Calculated properties

alpha-Al₂O₃ [R3̄c, #167], interstitial iron atom, charge +1, spin 3/2, about Ci symmetry, nucleus: Al with 6 O at 1.84 to 2.03 Å and 1 Fe at 2.19 Å, 2.19 Å from the atom with the most spin, mean of 2 alike / HSE06 (remark: the isotropic part lacks core polarization) / smallest-magnitude principal component of A(²⁷Al) -20.9 MHz / intermediate-magnitude principal value of the ²⁷Al hyperfine tensor -23.4 MHz / ²⁷Al principal hyperfine constant Aii (largest in magnitude) -23.5 MHz
AlN, interstitial carbon atom, charge +1, spin 1/2, about Cs symmetry, nucleus: Al with 4 N at 1.84 to 1.91 Å, 1.91 Å from the atom with the most spin / HSE06 (remark: the isotropic part lacks core polarization) / smallest-magnitude principal component of A(²⁷Al) -7.54 MHz / intermediate-magnitude principal value of the ²⁷Al hyperfine tensor -9.81 MHz / ²⁷Al principal hyperfine constant Aii (largest in magnitude) -9.81 MHz